Computed values

the Si vacancy on Mo/Si-terminated C11b MoSi2(110), ideal cut / RPBE + transition-state theory with r2SCAN vibrations (remark: the same calculation in r2SCAN missed its lab check on pure metals' adatoms; this ideal face wouldn't be stable in equilibrium) / log10 of the in-plane defect diffusivity perpendicular to [1̄10] in cm²/s at 300 °C -7.3
tungsten silicide WSi₂ in No. 139, vacancy on the silicon sublattice / PBEsol + transition-state theory with r2SCAN vibrations (remark: the same calculation in r2SCAN missed its lab check on diffusion in compounds) / base-10 logarithm of the c-axis defect diffusivity in cm²/s at 300 °C -12.1
OsSi in Pm-3m, interstitial Os / r2SCAN + transition-state theory with r2SCAN vibrations (remark: this method missed its lab check on diffusion in compounds; a lower path may exist; uses lower magnetic states in which it wasn't relaxed) / base-10 logarithm of the defect diffusivity in cm²/s at 300 °C -9.5